{"compound": "HfZrO4", "space_group": "Pc", "system": "titanium-yttrium pair (TiHf–YHf), polar orthorhombic phase, Hf and Zr in alternate (001) planes, charge 0, spin 1/2, about C1 symmetry, nucleus: Ti with 7 O at 1.87 to 2.35 Å, part of the defect, 2.14 Å from the atom with the most spin", "method": "PBEsol on HSE06 geometries", "remark": "transition-metal guests' couplings missed their lab check; a lower, rearranged state exists; the orbital term is left out, and may be large", "⁴⁷Ti anisotropic hyperfine coupling b (A∥ = a + 2b) [MHz]": 0.01}
{"compound": "MgO", "system": "nitrogen-titanium pair (NO–TiMg), charge -1, spin 1, about C2 symmetry, nucleus: Ti with 1 N at 2.08 Å and 5 O at 2.19 to 2.20 Å, part of the defect and with the most spin", "method": "DD-PBE0 on HSE06 geometries", "remark": "transition-metal guests' couplings missed their lab check; the orbital term is left out, and may be large", "⁴⁷Ti anisotropic hyperfine coupling b (A∥ = a + 2b) [MHz]": -5.99}